Simulation summary

RPBE run on W diffusion along the Σ5 (210)[001] symmetric tilt grain boundary in fcc Ir (remark: the same calculation in r2SCAN missed its lab check) finished: segregation energy referenced to the solute's lowest-energy site in bulk Ir (negative values favor segregation) = -0.10 eV
DFT-r2SCAN run on interphase-boundary diffusion of S along coincidence-matched Ir(111)/Al-terminated α-Al2O3(0001), periodic interface cell with 3:1 surface cells, 30° between the lattices, Al2O3 strain -1.1% × -1.1% (remark: this method missed its lab check; an idealized interface; the cell's two interfaces act on each other across the thin layer) finished: segregation energy referenced to the solute's lowest-energy site in bulk Ir (negative values favor segregation) = -1.46 eV
RPBE run on Co diffusion along the Ir(111)/Ti-terminated TiN(111) coincidence interface, periodic interface cell with 16:13 surface cells, 13.9° between the lattices, TiN strain 0.8% × 0.8% (remark: the same calculation in r2SCAN missed its lab check; an idealized interface) finished: segregation energy referenced to the solute's lowest-energy site in bulk Ir (negative values favor segregation) = -0.14 eV